Simulation summary

r2SCAN meta-GGA gives NbW14Mo (space group Cmmm) a Nb-4d N(EF) per eV per Nb atom of 0.28, a W-5d N(EF) per eV per W atom of 0.28 and a Mo-4d N(EF) per eV per Mo atom of 0.33.

r2SCAN meta-GGA predicts that NbRhCu (space group I4mm) has a Nb-4d N(EF) per eV per Nb atom of 1.29, a Rh-4d N(EF) per eV per Rh atom of 0.60 and a Cu-3d N(EF) per eV per Cu atom of 0.13.

r2SCAN meta-GGA predicts that Ba2AgAl (space group P2_1/m) has a Ba-5d N(EF) per eV per Ba atom of 0.56, an Ag-4d N(EF) per eV per Ag atom of 0.028 and an Al-3p N(EF) per eV per Al atom of 0.52.

r2SCAN meta-GGA predicts that ZrPdAl2 (space group Pnma) has a Zr-4d N(EF) per eV per Zr atom of 0.37, a Pd-4d N(EF) per eV per Pd atom of 0.057 and an Al-3p N(EF) per eV per Al atom of 0.075.

r2SCAN meta-GGA gives Y2TiPt2In3 (space group Amm2) an Y-4d N(EF) per eV per Y atom of 0.52, a Ti-3d N(EF) per eV per Ti atom of 1.21, a Pt-5d N(EF) per eV per Pt atom of 0.17, an In-5s N(EF) per eV per In atom of 0.033 and an In-5p N(EF) per eV per In atom of 0.30.

r2SCAN meta-GGA gives Zr2CoGe2 (space group C2/m) a Zr-4d N(EF) per eV per Zr atom of 0.51, a Co-3d N(EF) per eV per Co atom of 0.51, a Ge-4s N(EF) per eV per Ge atom of 0.006 and a Ge-4p N(EF) per eV per Ge atom of 0.092.

r2SCAN meta-GGA predicts that ScPd2Au6 (space group C2/m) has a Sc-3d N(EF) per eV per Sc atom of 0.48, a Pd-4d N(EF) per eV per Pd atom of 0.18 and an Au-5d N(EF) per eV per Au atom of 0.074.

r2SCAN meta-GGA gives Zr5Ga2Se2 (space group Cmce) a Zr-4d N(EF) per eV per Zr atom of 0.55, a Ga-4s N(EF) per eV per Ga atom of 0.005, a Ga-4p N(EF) per eV per Ga atom of 0.058 and a Se-4p N(EF) per eV per Se atom of 0.058.

r2SCAN meta-GGA predicts that La4Cu2Au5 (space group P2/m) has a La-5d N(EF) per eV per La atom of 1.15, a La-4f N(EF) per eV per La atom of 0.13, a Cu-3d N(EF) per eV per Cu atom of 0.088 and an Au-5d N(EF) per eV per Au atom of 0.062.

r2SCAN meta-GGA gives LiNiUSe3 (space group P2_1/m) a Ni-3d N(EF) per eV per Ni atom of 1.23, a U-6d N(EF) per eV per U atom of 0.076, a U-5f N(EF) per eV per U atom of 0.62 and a Se-4p N(EF) per eV per Se atom of 0.16.

r2SCAN meta-GGA gives BaZn3Al3 (space group P2_1/m) a Ba-5d N(EF) per eV per Ba atom of 0.59, a Zn-3d N(EF) per eV per Zn atom of 0.009 and an Al-3p N(EF) per eV per Al atom of 0.29.

r2SCAN meta-GGA predicts that TaNb14Rh (space group P4/mmm) has a Ta-5d N(EF) per eV per Ta atom of 1.02, a Nb-4d N(EF) per eV per Nb atom of 0.92 and a Rh-4d N(EF) per eV per Rh atom of 0.37.